Calculated properties

spin-polarised G₀W₀@HSE06 (with PBE+U's spin-orbit coupling added) predicts that trigonal CaMn₂Sb₂ (P3̄m1, #164) (start: HSE06) has a G0W0(HSE06) quasiparticle gap including SOC of 1.06 eV, an energy separation between spin-up and spin-down conduction band minima from one-shot GW on HSE06 with spin-orbit interaction of 0.00 eV and a separation between the CBM and the lowest empty d state in spin-orbit-corrected one-shot GW starting from HSE06 of 0.00 eV.